Calculated properties

| crystal | functional | remark | result |
|---|---|---|---|
| Sb adatom on free-standing monovacancy graphene (one C atom missing) | rev-vdW-DF2 on r²SCAN+rVV10 geometries | not checked against measurements | through-plane migration barrier across the sheet from the landing site 5.63 eV |
| one In atom on suspended single-layer 1H-MoTe$_{2}$ with one O substituting for Te on the upper side | r²SCAN+rVV10 | not checked against measurements | E$_{b}$(top→bottom) through the sheet, referenced to the landing site 3.42 eV; permeation barrier through the sheet from the lower side, relative to the adsorption site where the atom lands 2.82 eV |
| one Cs atom on free-standing monolayer h-BN with a four-atom hole (one N and its three neighbours) | RPBE on r²SCAN+rVV10 geometries | not checked against measurements; leaving the opening costs more | through-plane migration barrier across the sheet from the landing site 1.93 eV |
| one Bi atom on suspended single-layer 1T-SnS$_{2}$ with a closest-spaced pair of V_S, one per face | HSE06+rVV10 on r²SCAN+rVV10 geometries | not checked against measurements | through-plane migration barrier across the sheet from the landing site 1.85 eV; permeation barrier across the sheet, referenced to the lowest-energy site 2.02 eV |
| single K atom on free-standing ML 1H-MoS$_{2}$ with an in-plane S divacancy, both vacancies in the top face at adjacent sites | r²SCAN+rVV10 | not checked against measurements | E$_{b}$(top→bottom) through the sheet, referenced to the landing site 9.43 eV; permeation barrier through the sheet from the lower side, relative to the adsorption site where the atom lands 9.17 eV |
| single Co adatom on suspended graphene with one C vacancy, biaxially stretched by 6% | RPBE on r²SCAN+rVV10 geometries | not checked against measurements; leaving the opening costs more | through-plane migration barrier across the sheet from the landing site 1.17 eV |
| isolated Bi atom on suspended single-layer h-BN with a V_B defect whose 3 nearest-neighbour atoms are replaced by O | RPBE on r²SCAN+rVV10 geometries | not checked against measurements; assumes that the spin changes freely | through-plane migration barrier across the sheet from the landing site 5.78 eV |
| one Mo atom on free-standing monolayer 1H-MoS2 with one S vacancy in the upper face, at 2% biaxial tension | RPBE on r²SCAN+rVV10 geometries | not checked against measurements; the top is a crossing of two electronic states | E$_{b}$(top→bottom) through the sheet, referenced to the landing site 2.66 eV; permeation barrier through the sheet from the lower side, relative to the adsorption site where the atom lands 0.64 eV |